Computed values

When NiK2O3 [C2/m] is calculated with r2SCAN meta-GGA, the D_calc is 2.72 g cm⁻³, the E_compound − E_competing phases is 87 meV per atom and the atomisation energy per atom is 3.69 eV/atom.

We ran DFT (PBE) on Cs3BO3 [Cmcm] (no spin) and found that its D_calc is 4.09 g cm⁻³ and its atomisation energy per atom is 4.41 eV/atom.

When ThSe2 [Fm-3m] is calculated with r2SCAN+rVV10, the D_calc is 7.68 g cm⁻³ and the atomisation energy per atom is 5.92 eV/atom. In the lab, ThSe2 (Pnma) shows a density of 8.5 g/cm³.

We ran r2SCAN meta-GGA on Ti7Be3N9 [R3m] and found that its D_calc is 4.84 g cm⁻³, its E_compound − E_competing phases is 42 meV per atom, its atomisation energy per atom is 6.30 eV/atom and its D(E_F) is 0.32 per eV per atom.

When AuBi2I [P-3m1] is calculated with r2SCAN meta-GGA, the D_calc is 9.12 g cm⁻³, the E_compound − E_competing phases is 35 meV per atom, the atomisation energy per atom is 2.46 eV/atom and the D(E_F) is 0.14 per eV per atom.

We ran r2SCAN meta-GGA on NiF4 [Cmce] (no spin) and found that its D_calc is 4.06 g cm⁻³, its atomisation energy per atom is 3.15 eV/atom and its D(E_F) is 0.584 per eV per atom.

We ran r2SCAN meta-GGA on IrRhMn [P4mm] and found that its D_calc is 14.22 g cm⁻³, its E_compound − E_competing phases is 19 meV per atom, its atomisation energy per atom is 5.57 eV/atom and its D(E_F) is 0.76 per eV per atom.

When ZnTi2B2 [Cmmm] is calculated with DFT (PBE), the D_calc is 5.38 g cm⁻³, the E_compound − E_competing phases is -6 meV per atom, the atomisation energy per atom is 5.56 eV/atom and the D(E_F) is 0.31 per eV per atom.